| Crystal | System | Method | Remark | Result |
|---|---|---|---|---|
| non-polar orthorhombic (Pbcn) HfO2 with Se on 1.56% of the anion sites | relaxed lattice, Hf$_{32}$O$_{63}$Se simulation cell | PBEsol | not checked against measurements | calculated E$_g$ (counting any defect levels) 3.5 eV |
| Ca-Hf co-doped wurtzite AlN with 8.33% Ca and 8.33% Hf on the cation sites | (0001) layer, -1% biaxial strain, one quasi-random Al$_{40}$Ca$_4$Hf$_4$N$_{48}$ structure, lowest polarization-inversion path found with no constraint on the path, 48 formula units | HSE06 on r2SCAN+rVV10 geometries | - | calculated E$_g$ (at the transition state) 4.0 eV |
| 5-layer stack of H-MoTe2 in AbA BcB AbA BcB CaC stacking | atomic planes listed from the bottom, A/B/C for anions and a/b/c for cations | HSE06 on r2SCAN+rVV10 geometries | not checked against measurements | calculated E$_g$ 1.3 eV |
| antipolar Pbca phase of HfO$_2$ with Sr and W substituted on 3.12% and 3.12% of the cation sites, respectively | zero pressure, one Hf$_{30}$SrWO$_{64}$ SQS | LDA | not checked against measurements | calculated E$_g$ (counting any defect levels) 2.4 eV |
| 1T-CaI$_2$ bilayer in the AA (AbC AbC) configuration | atomic planes listed from the bottom, A/B/C for anions and a/b/c for cations | HSE06 on r2SCAN+rVV10 geometries | not checked against measurements | calculated E$_g$ 4.9 eV |
| AlN:Mg,Ge (12.5 and 12.5 cat%, respectively), layered hexagonal structure with the layers fixed flat | zero pressure, one Al$_{36}$Mg$_6$Ge$_6$N$_{48}$ SQS | HSE06 on r2SCAN+rVV10 geometries | this method missed its lab check | calculated E$_g$ (counting any defect levels) 3.5 eV |
| (Gd, F)-codoped Hf$_{0.5}$Zr$_{0.5}$O$_2$ in the antipolar Pbca structure (12.5% cation and 6.25% anion substitution, respectively) | zero pressure, one Hf$_{14}$Zr$_{14}$Gd$_4$O$_{60}$F$_4$ SQS | PBEsol | not checked against measurements; 4f levels left out | calculated E$_g$ (counting any defect levels) 3.9 eV |
| layered hexagonal (held flat) ZnO with Be on 25% of the cation sites | clamped to the wurtzite phase's (0001) plane at -3% biaxial strain, one quasi-random Zn36Be12O48 cell | HSE06 on r2SCAN+rVV10 geometries | this method missed its lab check | calculated E$_g$ (counting any defect levels) 3.1 eV |